First-principles data

## clean Si(001)-2×1, with its top two layers of Ge, band of the wag of AsH2 bonded to Ge (one mode per cell) at the reacting site after the step AsH3(g) → AsH2* + H* (at the two atoms of one dimer (bare Ge and bare Ge)), 2.4 nm² supercell
DFT (PBEsol) results
remark: not checked against measurements; the product may have lower forms; rough, from few k-points
in-plane infrared intensity I_x + I_y per cell: 120 km/mol

## low-cristobalite SiO2(101) (single-silanol coverage: 4.9 nm⁻²), band of the Si-O stretch of OH bonded to Hf and Si (one mode per cell) at the reacting site after the step O-HfCl3* + MeOH → O-HfCl2(OMe)* + HCl (earlier: HfCl4 binds at O-H and loses Cl as HCl), 1.6 nm² supercell
DFT (PBEsol) results
remark: not checked against measurements; the product may have lower forms
I_IR per cell (E ⊥ surface): 59 km/mol

## amorphous InGaZnO4 with a surface OH density of 6.9 nm⁻², band of the antisymmetric Si-H stretch of SiH2 bonded to two O (one mode per cell) at the reacting site after the step O-SiH2(NEt2)* + H2O → O-SiH2(OH)* + HNEt2 (earlier: SiH2(NEt2)2 binds at O-H and loses NEt2 as HNEt2), 1.2 nm² supercell
DFT (PBEsol) results
remark: not checked against measurements; one small patch, and a learned potential made the glass; the product may have lower forms; rough, from few k-points
in-plane infrared intensity I_x + I_y per cell: 46 km/mol

## amorphous Si3N4 with 4.3 NH2 and 4.3 NH per nm², band of the symmetric N-H stretch of NH2 bonded to Si (2 modes per cell) at the reacting site before the step N-H* + HfCl4 → N-HfCl3* + HCl, 1.2 nm² cell
DFT (PBEsol) results
remark: not checked against measurements; one small patch, and a learned potential made the glass; rough, from few k-points
in-plane infrared intensity I_x + I_y per cell: 8.8 km/mol

## bare Ir(111), band of the Ir-C stretch of CH2 bonded to C and Ir (one mode per cell) at the reacting site before the step Et* + H* → C2H6 (earlier: C2H6 dissociates at a bond to H), 1.0 nm² cell
rev-vdW-DF2 results
remark: not checked against measurements
I_IR per cell (E ⊥ surface): 0.5 km/mol

## hydroxylated m-HfO2(001) with 7.6 bridging OH/nm², band of the Mo-Cl stretch of Cl bonded to Mo (one mode per cell) at the reacting site after the step O-H* + MoO2Cl2 → O-MoO2Cl* + HCl, 1.1 nm² supercell
r2SCAN+rVV10 results
remark: not checked against measurements; the product may have lower forms; less sure, as it couples to atoms that were held
I_IR per cell (E ⊥ surface): 7.3 km/mol

## hydroxylated α-Al2O3(0001) (15.3 bridging OH/nm²), band of the bend of CH bonded to two C (mixed with the skeletal bend at C bonded to two C and Si; the 8th highest in wavenumber of 9 such; one mode per cell) at the reacting site after the step O-H* + SiPh(OMe)3 → O-SiPh(OMe)2* + MeOH, 1.4 nm² supercell
DFT (PBEsol) results
remark: not checked against measurements; the product may have lower forms
I_IR per cell (E ⊥ surface): 17 km/mol

## hydroxylated m-ZrO2(001) with 7.5 bridging OH/nm², band of the bend of OH bonded to two Zr (the 2nd highest in wavenumber of 4 such; one mode per cell) at the reacting site before the step O-H* + SiMe3(NMe2) → O-SiMe3* + HNMe2, 1.1 nm² supercell
rev-vdW-DF2 results
remark: not checked against measurements
I_IR per cell (E ⊥ surface): 14 km/mol